{"compound": "CsAgFeCl6", "space_group": "C2", "method": "r2SCAN+U+rVV10", "electron effective mass for density of states calculations [m0]": 11, "conduction-band effective DOS at 300 K [cm^-3]": 8.6e+20, "energy difference from the first conduction band to the next with the same spin [eV]": 1.08, "effective mass (holes) [m0]": 28, "hole DOS mass mdh [m0]": 11, "effective density of states in the valence band at 300 K [cm^-3]": 9.3e+20}
{"compound": "LaMg3In2", "space_group": "C2/m", "method": "r2SCAN", "absorptive part of the interband relative permittivity at 3 eV": 12, "absorptive part of the interband relative permittivity at 5 eV": 4.0}
{"compound": "C7H8N2O3", "space_group": "Pnma", "method": "r2SCAN+rVV10", "calculated Eg^dir [eV]": 1.64}
{"compound": "C2H10Ce2F10N2", "space_group": "C2/c", "method": "r2SCAN+rVV10", "bulk/shear modulus ratio": 2.57, "vl [km s⁻¹]": 4.85, "vt [km s⁻¹]": 2.45, "average sound velocity [km s⁻¹]": 2.75, "characteristic Debye temperature Θ [K]": 390, "minimum lattice thermal conductivity κ_min [W m-1 K-1]": 1.2}
{"compound": "Pa8HfS17", "space_group": "C2/m", "method": "r2SCAN", "product of resistivity and electron mean free path along the least favourable axis [×10⁻¹⁶ Ω m²]": 156, "spin polarisation of the current [%]": 100}
{"compound": "Mg16TaAl12", "space_group": "I-43m", "method": "r2SCAN", "EFG tensor eigenvalue Vzz for Ta [×10²¹ V/m²]": 0.00, "EFG tensor eigenvalue Vzz for Al [×10²¹ V/m²]": -0.54, "EFG asymmetry parameter η at the Al site": 0.78, "unsigned quadrupole coupling constant (QCC) of Al [MHz]": 1.92, "position of the highest-frequency peak in the aluminum NQR spectrum [MHz]": 0.526}
{"compound": "MgTi3Se6", "space_group": "P2_1/m", "method": "r2SCAN+rVV10", "Ti-3d N(EF) per eV per Ti atom": 0.64, "Se-4p N(EF) per eV per Se atom": 0.053}
{"compound": "Ba2Co(AsO4)2", "space_group": "P-1", "method": "r2SCAN+U", "TN [K]": 0.42, "TMF [K]": 2.2, "paramagnetic Curie–Weiss temperature [K]": -2.1, "magnon band width [meV]": 0.39, "fastest spin-wave speed [km s⁻¹]": 0.27}